compound; system; functional; remark; result
Ti substituting for Si at the coincidence interface of tetragonal MoSi2(110) with β-Si3N4(0001); substituting for Si 0.3 Å from the interface plane, one solute atom per 0.53 nm², matched at 3:1 surface cells, rotated by 29.9°, Si3N4 strained by 3.1% and 2.8%; r²SCAN; "not checked against measurements; an idealized interface, with no sites tried inside the Si3N4"; E_seg relative to a substitutional site in bulk MoSi2 (negative if bound) -1.36 eV
B substituting for Si at the (103)[010] symmetric tilt grain boundary in C11b MoSi2; one solute atom per 0.99 nm²; r²SCAN; not checked against measurements; E_seg,min (from a substitutional site in bulk MoSi2, negative if bound) -0.38 eV
Sb atom replacing Si at the coincident-lattice interface between tetragonal MoSi2(110) and the N-terminated (000-1) face of wurtzite AlN; substituting for Si 0.8 Å from the interface plane, one solute atom per 0.71 nm², matched at 4:9 surface cells, rotated by 0.1°, AlN strained by -2.8% and -3.1%; r²SCAN; "not checked against measurements; an idealized interface, with no sites tried inside the AlN"; E_seg relative to a substitutional site in bulk MoSi2 (negative if bound) -1.16 eV